{"formula": "volume diffusion of molybdenum in iridium", "xc": "RPBE", "remark": "the same calculation in r2SCAN missed its lab check", "migration barrier of the pair of substitutional Mo and a vacancy on Ir sites [eV]": 2.87}